LiIrBe2 in Fm-3m was studied in isotropic Eliashberg theory in PBEsol, where its superconducting T_c within the isotropic approximation to Eliashberg theory equals 0.9 K.

intermetallic LaCu3Ga2 in Cmmm was studied in r²SCAN, where its phonon-limited resistivity at room temperature along the most conductive direction (r2SCAN) equals 13.90 micro-ohm cm, its ρ_max/ρ_min over crystal directions in r2SCAN equals 1.49, its phonon contribution to the resistivity at 77 K (Ziman formula, r2SCAN meta-GGA) equals 3.02 micro-ohm cm, its r2SCAN phonon-limited TCR at room temperature equals 0.352 % per K, its r2SCAN Drude scattering time τ at room temperature equals 10.1 fs and its r2SCAN plasma frequency equals 5.38 eV.

Within r²SCAN, intermetallic Na2Au in Fddd is found to have an electrical resistivity at 300 K of 9.4 micro-ohm cm.

Within HSE06, Tl2TiF6 in Fm-3m is found to have a theoretical E_g of 5.05 eV.

Within HSE06, aluminum tin tantalum oxide (AlSn2TaO6) in R3m is found to have a volume of 12.2 Å³ per atom.

alpha-bismuth triborate (gap: HSE06, wavelength: 589, thickness: 500) was studied in PBE with spin-orbit coupling, by independent particles and with the shift to HSE06's gap, at long wavelengths, where its independent-particle refractive index with SOC in the long-wavelength limit equals 1.86 and its long-wavelength birefringence in the independent-particle approximation with spin-orbit coupling equals 0.151.

potassium sodium barium antimonide (K2Na2BaSb2) in R-3m (element: Ba) was studied in r²SCAN+rVV10, where its lowest phonon frequency among zone-center optical and cell-doubling modes (dispersion-corrected r2SCAN) equals 16 cm⁻¹.

Ba2CaSeO6 in Fm-3m was studied in HSE06, where its theoretical direct gap E_g^dir equals 4.26 eV.